Simulation summary

| crystal | space group | system | functional | remark | formation enthalpy [eV] |
|---|---|---|---|---|---|
| InAlO3 | #155 | neutral In-on-Al antisite defect (In_Al), supercell size: 40 atoms, reference: pure elements | PBE | doubtful: it includes the strain energy of another functional's geometry | 4.3 |
| TiMo2PtS8 | #156 | neutral S vacancy defect (Vac_S) (site 6 of 8), supercell size: 36 atoms, reference: pure elements | PBE | doubtful: it includes the strain energy of another functional's geometry | 2.9 |
| Hf3TaNb2C6 | P-3m1 | neutral Hf vacancy (site 2 of 2), 36-atom cell, from the pure elements | PBE | - | 6.6 |
| SnGe4SeTe4 | #8 | neutral Sn-on-Ge antisite defect (Sn_Ge) (site 2 of 4), supercell size: 30 atoms, reference: pure elements | r²SCAN+rVV10 | - | -0.4 |